Task: estimate the r2SCAN result for an As dangling bond (backed by one As, one Ga and one In) with added NH2 near the interface of Al2O3 on As-terminated In0.5Ga0.5As(001) (0.9 Å into the In0.5Ga0.5As from interface 1, the upper As-terminated (001) face of In0.5Ga0.5As against Al2O3) (remark: one site in one model; the site was built around H, so may be tight; a lower structure may be missing; the passivant also bonds to other atoms; its depth differs with its charge; not checked against measurements).
Answer: Eb(NH2) relative to the isolated NH2 radical, Eb > 0 if bound, EF = EV of In0.5Ga0.5As 2.83 eV, NH2 binding energy vs. the free radical, positive when bound, EF at In0.5Ga0.5As mid-gap 2.73 eV and binding energy of NH2 (positive for bound) referenced to the free NH2 radical, EF at the conduction-band minimum of In0.5Ga0.5As 2.64 eV

Q: What does HISS give for a Ge dangling bond (backed by two Si and one Ge) with added NH2 near the interface of SiO2 on relaxed Si0.5Ge0.5(001) (0.9 Å into the Si0.5Ge0.5 from interface 1) (remark: one site in one model; the site was built around H, so may be tight; a lower structure may be missing; not checked against measurements)?
A: The binding energy (positive if bound) relative to a free NH2 radical, charge 0 before and after is 3.17 eV, the NH2 binding energy vs. the free radical, positive when bound, EF at Si0.5Ge0.5 mid-gap is 3.17 eV and the binding energy of NH2 (positive for bound) referenced to the free NH2 radical, EF at the conduction-band minimum of Si0.5Ge0.5 is 2.59 eV.